Q: What does r2SCAN give for a Nb3AlC2(10-11) slab [P63/mmc] (top layer Al (out of AlC), then Nb, Nb, C (out of AlC), Nb, C, AlC and Nb and, on the other side, top layer Nb, then C, Al (out of AlC), Nb, Nb, Nb, C (out of AlC) and C)?
A: The mean surface excess energy per unit area is 2.36 J/m2 and the isotropic part of the mean tensile surface stress is 2.2 N/m.

Task: estimate the r2SCAN result for a Fe3Ir(110) slab [P4/mmm] (top layer FeIr, then 2 Fe and, on the other side, top layer 2 Fe, then FeIr).
Answer: mean surface excess energy per unit area 2.76 J/m2 and isotropic part of the mean tensile surface stress 2.6 N/m

Q: What does r2SCAN give for a ZrRuRhAl(111) slab [F-43m] (top layer a half layer of Rh, then Al and, on the other side, top layer a half layer of Rh, then Zr)?
A: The mean surface excess energy per unit area is 2.74 J/m2 and the isotropic part of the mean tensile surface stress is 2.7 N/m.

Q: What does r2SCAN give for a Ti3NiIr2GaAl2(010) slab [Amm2] (top layer a half layer of Al, then Ir and, on the other side, top layer a half layer of Al, then TiNiGa)?
A: The mean surface excess energy per unit area is 2.38 J/m2 and the isotropic part of the mean tensile surface stress is 2.0 N/m.

Task: estimate the r2SCAN result for a Ba7Ge6(010) slab [Pnma] (top layer BaGe2, then Ba and, on the other side, top layer Ba, then Ba and Ge).
Answer: mean surface excess energy per unit area 0.63 J/m2 and isotropic part of the mean tensile surface stress 0.5 N/m

Task: estimate the r2SCAN result for a UNi2Ge2(101) slab [I4/mmm] (top layer U, then Ni and, on the other side, top layer Ni, then Ge).
Answer: mean surface excess energy per unit area 1.65 J/m2 and isotropic part of the mean tensile surface stress 0.4 N/m

Task: estimate the r2SCAN result for the (101) surface of TbAg2Si2 [I4/mmm] (ending in Tb over Ag and, on the other side, ending in Ag over Si).
Answer: mean surface excess energy per unit area 1.44 J/m2 and isotropic part of the mean tensile surface stress 0.6 N/m

Task: estimate the r2SCAN result for the (001) surface of TmPd2Si2 [I4/mmm] (ending in Tm over Si and, on the other side, ending in Si over 2 Pd).
Answer: mean surface excess energy per unit area 1.81 J/m2 and isotropic part of the mean tensile surface stress 0.1 N/m

Task: estimate the r2SCAN result for a ScNiSi3(001) slab [Cmmm] (top layer ScSi, then NiSi2 and, on the other side, top layer NiSi2, then ScSi).
Answer: mean surface excess energy per unit area 1.82 J/m2 and isotropic part of the mean tensile surface stress 1.1 N/m

Q: What does r2SCAN give for a Mo9O26(100) slab [P2/c] (top layer MoO2, then O and, on the other side, top layer O, then Mo)?
A: The mean surface excess energy per unit area is 1.03 J/m2 and the isotropic part of the mean tensile surface stress is -0.1 N/m.

Q: What does r2SCAN give for a (11-20)-oriented surface of TiO (titanium(II) oxide) [P-62m] (top layer 2 O, then O and, on the other side, top layer 3 Ti, then O)?
A: The mean surface excess energy per unit area is 1.86 J/m2 and the isotropic part of the mean tensile surface stress is 3.0 N/m.

Q: What does r2SCAN give for a SrMo6Se4S4(100) slab [P1] (top layer a half layer of Sr, then Se and, on the other side, top layer a half layer of Sr, then S)?
A: The mean surface excess energy per unit area is 0.54 J/m2 and the isotropic part of the mean tensile surface stress is -0.6 N/m.

Q: What does r2SCAN give for the (100) surface of FeCoB2 [Amm2] (ending in CoB over FeB and, on the other side, ending in FeB over CoB)?
A: The mean surface excess energy per unit area is 3.11 J/m2 and the isotropic part of the mean tensile surface stress is 2.6 N/m.

Task: estimate the r2SCAN result for the (100) surface of Ta2Si [I4/mcm] (ending in Si over Ta and, on the other side, ending in Ta over Ta).
Answer: mean surface excess energy per unit area 3.15 J/m2 and isotropic part of the mean tensile surface stress 3.0 N/m

Q: What does r2SCAN give for the (10-10) surface of SrMgAu2Ga2 [P-3m1] (ending in SrMg over AuGa and, on the other side, ending in AuGa over AuGa)?
A: The mean surface excess energy per unit area is 1.10 J/m2 and the isotropic part of the mean tensile surface stress is 0.4 N/m.

Q: What does r2SCAN give for the (10-11) surface of Y10RhAl3 [P63/mmc] (ending in 2 Y over 2 Y and 3 Y and, on the other side, ending in Y over 2 Al)?
A: The mean surface excess energy per unit area is 1.19 J/m2 and the isotropic part of the mean tensile surface stress is 1.1 N/m.

Q: What does r2SCAN give for the (11-21) surface of Zr3Co2CuAl3 [P-62m] (ending in 2 Co over 2 Zr and, on the other side, ending in CuAl over Zr)?
A: The mean surface excess energy per unit area is 1.96 J/m2 and the isotropic part of the mean tensile surface stress is 1.6 N/m.

Q: What does r2SCAN give for a MgMnPd6(001) slab [I4mm] (top layer MgPd, then 2 Pd and, on the other side, top layer 2 Pd, then MnPd)?
A: The mean surface excess energy per unit area is 1.57 J/m2 and the isotropic part of the mean tensile surface stress is 1.9 N/m.

Q: What does r2SCAN give for an YRh2Si2(101) slab [I4/mmm] (top layer Rh, then Si and, on the other side, top layer Y, then Rh)?
A: The mean surface excess energy per unit area is 2.10 J/m2 and the isotropic part of the mean tensile surface stress is 0.9 N/m.

Task: estimate the r2SCAN result for an ordered ZnSn0.5Ge0.5P2(001) slab [I-4] (top layer a half layer of P, then ZnGe and, on the other side, top layer a half layer of P, then ZnSn).
Answer: mean surface excess energy per unit area 0.92 J/m2, E_CBM − ESS (lowest unoccupied surface state) 0.57 eV and isotropic part of the mean tensile surface stress 1.1 N/m

Task: estimate the r2SCAN result for a Ba3Al2Si2(011) slab [Immm] (top layer Ba, then Si and, on the other side, top layer Ba, then Ba and Si).
Answer: mean surface excess energy per unit area 0.79 J/m2 and isotropic part of the mean tensile surface stress 0.8 N/m

Q: What does r2SCAN give for a MgTi3Zn4(011) slab [Pmmm] (top layer a half layer of MgZn, then TiZn)?
A: The mean surface excess energy per unit area is 1.73 J/m2 and the isotropic part of the mean tensile surface stress is 2.1 N/m.

Q: What does r²SCAN+rVV10 give for a La2InBi5(110) slab [Cmmm] (top layer La, then Bi and, on the other side, top layer 2 Bi, then La)?
A: The mean surface excess energy per unit area is 0.73 J/m2 and the isotropic part of the mean tensile surface stress is 0.8 N/m.